Calculated properties

transition-state theory on r²SCAN+rVV10 run on a-HfO2 with an OH site density of 6.7 sites/nm², (cyclopentadienyl)tris(dimethylamido)hafnium adsorbed on a full inhibitor layer of butanoic acid (bound by nPrCOOH + OH* → C4H7O2* + H2O; 5.0 per nm²), less one molecule per cell,, cell footprint 1.19 nm², gas pressure set to 10 Pa (remark: not checked against measurements; one patch of a glass that a learned potential made; with estimated vibrations) finished: log10 of the equilibrium fractional coverage by the intact molecule, ignoring reactions (250 °C) = -6.7
HSE06 run on alpha-quartz SiO2 (space group P3221), Ag_{i} center, lowest-energy structure taken separately for each charge (remark: energies and stresses disagree on it; not checked against measurements) finished: relaxation volume (charge +2, Fermi level at the valence band top) = 7.7 Å³, relaxation volume (charge +2, Fermi level at the conduction band bottom) = 41.4 Å³
r²SCAN + SOC run on Ba-Au-In compound BaAu2In2 (space group Pnma), structure optimized with r2SCAN, axes chosen so that c > a > b finished: ballistic conductance per area (across the (111) plane) = 0.411 ×10¹⁵ S/m²
r²SCAN+rVV10 run on Ru(0001) (clean surface), tricarbonyl(trimethylenemethane)ruthenium adsorbed on a full inhibitor layer of aniline (bound by aniline → C6H6N* + ½ H2; 1.9 per nm²), less one molecule per cell,, in-plane cell area 1.57 nm² (remark: not checked against measurements) finished: molecular adsorption energy (negative if bound) = -4.01 eV
rev-vdW-DF2 run on CH2CCHC adsorbed on the Ir(111) surface (remark: this method missed its lab check) finished: formation energy (against CH4(g) and H2(g)) = 3.56 eV
r²SCAN-D4//ωB97X-D3(BJ) run on Hf(OH)⁺ + O + 2e⁻ channel in electron ionization of gaseous HfO(OH) (remark: not checked against measurements) finished: thermochemical threshold energy at 0 K = 14.13 eV
r²SCAN ΔSCF run on low-density non-crystalline InGaZnO4 (mass density 4.75 g/cm³), O atom (neighbours Zn at 1.80 Å (which has 3 O), Zn at 1.84 Å (3 O), In at 2.13 Å (6 O); 3.55 Å from the defect) at an O vacancy holding one H (charge +1; as H on metal; the missing O was bonded to 2 In and 1 Zn; nearest metals In at 1.7 Å, In at 2.4 Å, Ga at 3.1 Å, Zn at 3.3 Å and In at 3.6 Å) (remark: not checked against measurements; a learned potential made the glass; without the cell's charged background, about 0.2 eV higher per unit of positive charge) finished: core-level O 1s binding-energy shift (relative to its element's mean in the defect-free film) = 0.11 eV
transition-state theory on r²SCAN+rVV10 run on bare Mo(110), reaction [C4H4N]* + MoO2Cl2 → Cl* + [C4H4N]MoO2Cl* at a full inhibitor layer of pyrrole (bound by pyrrole → C4H4N* + ½ H2; 4.6 per nm²), 1.54 nm² cell, gas at 10 Pa (remark: not checked against measurements; from a constrained structure, not a true saddle; the adsorbed precursor is ionized, so this holds only at about one per cell; the product can fall back, so it assumes a further step that takes 1 s; with estimated vibrations) finished: log10 of the net rate per site in s⁻¹, ignoring competing reactions (250 °C) = -9.3, log10 of the net rate per site in s⁻¹, ignoring competing reactions (400 °C) = -10.4, log10 of the net rate per site in s⁻¹, ignoring competing reactions (550 °C) = -11.1
HSE06 run on beta-Ga2O3, Cl_{O}–N_{O}, lowest-energy structure taken separately for each charge (remark: the pair may not be bound; not checked against measurements) finished: change in formation energy at a hydrostatic volume change of -1.5% (charge +2, Fermi level at the valence band top) = 248 meV, change in formation energy at a hydrostatic volume change of +1.5% (charge +2, Fermi level at the valence band top) = -242 meV, change in formation energy at -2% biaxial strain in the (001) plane (charge +2, Fermi level at the valence band top) = 622 meV, change in formation energy at +2% biaxial strain in the (001) plane (charge +2, Fermi level at the valence band top) = -394 meV, change in formation energy at -1% strain under uniaxial stress along [100] (charge +2, Fermi level at the valence band top) = 108 meV, change in formation energy at +1% strain under uniaxial stress along [100] (charge +2, Fermi level at the valence band top) = -104 meV
r2SCAN run on Au (space group Fm-3m), Rh replacing Au at the coherent twin interface with (111) twin plane finished: Bader charge of Rh (on the site nearest the fault plane) = 0.14 e, distance from Rh to its nearest atom (on the site nearest the fault plane) = 2.879 Å, Bader charge of Rh (far from the fault) = 0.14 e, distance from Rh to its nearest atom (far from the fault) = 2.874 Å, relaxation volume (far from the fault) = -4.2 Å³
PBEsol run on wurtzite AlN co-doped with Mg (25% of cation sites) and Ta (12.5% of cation sites), (0001) film, biaxial strain ε = 0%, one quasi-random cation arrangement in an Al30Mg12Ta6N48 cell (remark: not checked against measurements) finished: static permittivity perpendicular to c (at fixed strain) = 9.48, static permittivity along c (at fixed strain) = 12.12
harmonic transition-state theory on RPBE//rev-vdW-DF2 run on reaction TiCl4* + Al* → TiCl3* + AlCl* on Al-terminated γ-TiAl(110) (remark: may include the slab's own magnetism; the saddle is only one stage's, and another may be higher; DFT didn't follow the whole path) finished: log10 of the backward rate constant in s⁻¹ (300 °C, per site at unit coverages) = 3.3
B2GP-PLYP-D3(BJ)//ωB97X-D3(BJ) run on gas-phase dissociation Rh(PMe3) → Rh + PMe3 (remark: not checked against measurements; a ground state's spin is unsure; an atom's spin-orbit lowering may be too small) finished: bond dissociation energy at 0 K = 2.43 eV
ωB97M-V//ωB97X-D3(BJ) run on gas-phase dissociation MgMe(NH2)⁺ → Mg(NH2)⁺ + CH3 (remark: not checked against measurements) finished: dissociation energy at 0 K = 1.45 eV
RPBE//r²SCAN+rVV10 run on bare TiN(100), inhibitor layer of butylphosphonic acid (bound by BuPO3H2 → PC4H10O3* + ½ H2), 1.78 nm² cell (remark: r2SCAN+rVV10 missed its lab check on layers' densities and losses; its electronic state is in doubt) finished: reaction energy per added molecule (from 0 to 0.6 per nm²) = -1.40 eV, reaction energy per added molecule (from 0.6 to 1.1 per nm²) = -1.96 eV, reaction energy per added molecule (from 1.1 to 1.7 per nm²) = -1.39 eV, reaction energy per added molecule (from 1.7 to 2.2 per nm²) = -1.69 eV, reaction energy per added molecule (from 2.2 to 3.4 per nm²) = -1.14 eV, reaction energy per added molecule (from 3.4 to 3.9 per nm²) = -2.28 eV
rev-vdW-DF2 run on the reaction CH3CH2OH* → CH3CH2O* + H* on Cu(111) (remark: not checked against measurements) finished: reaction energy (each species adsorbed separately) = -0.09 eV